DFT results

1. B2 ScAg [Pm-3m]: B3LYP a-axis length 3.463 Å [measured: a = 3.412 Å (CsCl type, 298 K)]